r²SCAN+rVV10 run on perovskite-type KTaO₃, (110) film at -2% biaxial strain, space group Cmmm (remark: not checked against measurements) finished: average distance from K to its bonded neighbors = 2.789 Å, shortest K–ligand distance = 2.759 Å, effective CN of K atoms = 12.0, largest deviation of K from its ideal lattice site = 0.00 Å, average distance from Ta to its bonded neighbors = 1.973 Å, shortest Ta–ligand distance = 1.951 Å